DFT results

compound, space group, case, method, remark, ΔEf [eV]
LaYCo2, "Amm2, no. 38", "neutral Co-on-Y antisite (CoY), 28-atom simulation cell, with respect to the elemental phases", r2SCAN meta-GGA, doubtful, -0.44
MnIr2Co, "P4/mmm, no. 123", "neutral Co vacancy (VCo), 32-atom simulation cell, with respect to the elemental phases", r²SCAN+rVV10, -, 1.78
Sc3Pd2In4, "P-6, no. 174", "neutral Sc-on-Pd antisite (ScPd) (next to 3 In and 6 Sc), 27-atom simulation cell, with respect to the elemental phases", HSE06 hybrid DFT, doubtful: it includes the strain energy of another functional's geometry, 3.47
HfTa3C4, "Cmmm, no. 65", "neutral C vacancy (VC) (next to 1 Hf and 5 Ta), 32-atom simulation cell, with respect to the elemental phases", HSE06 hybrid DFT, doubtful: it includes the strain energy of another functional's geometry, 0.62